compound	system	functional	remark	log10 of the W(110)/Si3N4 uptake rate ratio at 250 °C	log10 of the W(110)/Si3N4 uptake rate ratio at 350 °C
uncovered W(110) vs. NH2/NH-terminated amorphous Si3N4 (4.3 and 4.3 per nm² respectively)	initial uptake of tetrakis(dimethylamido)hafnium after the inhibitor iodoethane (100 Pa; a full layer wherever it stays), precursor at 10 Pa	transition-state theory on optB88-vdW//r2SCAN+rVV10 (no better than guessing on published processes)	r2SCAN+rVV10 missed its lab check on sticking probabilities; first steps on ideal surfaces, not a film's selectivity; one patch of a glass that a learned potential made; the slab has a lower form; this approach missed its lab check on selectivity; uptake on W(110) may be too high	-10.1	-8.5